Computed values

At the r2SCAN meta-GGA level, rhombohedral Ag6(AsF6)F6 (space group R-3, No. 148) shows an average second-order on-site IFC of Ag atoms of 83 N/m, an average second-order on-site IFC of As atoms of 764 N/m and an average second-order on-site IFC of F atoms of 113 N/m. At the r2SCAN meta-GGA level, AgRhGeS4 (space group Imma) shows an average second-order on-site IFC of Ag atoms of 70 N/m, an average second-order on-site IFC of Rh atoms of 291 N/m, an average second-order on-site IFC of Ge atoms of 151 N/m and an average second-order on-site IFC of S atoms of 168 N/m. According to r2SCAN meta-GGA, cubic Pt (space group Fm-3m, No. 225) has an average second-order on-site IFC of Pt atoms of 176 N/m. According to r2SCAN meta-GGA, Ba3Ga2Al3 (space group P63/mmc) has an average second-order on-site IFC of Ba atoms of 53 N/m, an average second-order on-site IFC of Ga atoms of 66 N/m and an average second-order on-site IFC of Al atoms of 69 N/m. According to r2SCAN meta-GGA, tetragonal Na6PbO5 (space group I4mm, No. 107) has an average second-order on-site IFC of Na atoms of 67 N/m, an average second-order on-site IFC of Pb atoms of 341 N/m and an average second-order on-site IFC of O atoms of 126 N/m. According to r²SCAN+U, Y2MnF8 (space group C2/m) has an average second-order on-site IFC of Y atoms of 252 N/m, an average second-order on-site IFC of Mn atoms of 102 N/m and an average second-order on-site IFC of F atoms of 111 N/m. According to r2SCAN meta-GGA, orthorhombic BaLaCuS3 (space group Pnma, No. 62) has an average second-order on-site IFC of Ba atoms of 80 N/m, an average second-order on-site IFC of La atoms of 106 N/m, an average second-order on-site IFC of Cu atoms of 55 N/m and an average second-order on-site IFC of S atoms of 94 N/m. According to r²SCAN+rVV10, Ag2MnSnTe4 (space group I-42m) has an average second-order on-site IFC of Ag atoms of 55 N/m, an average second-order on-site IFC of Mn atoms of 82 N/m, an average second-order on-site IFC of Sn atoms of 139 N/m and an average second-order on-site IFC of Te atoms of 104 N/m.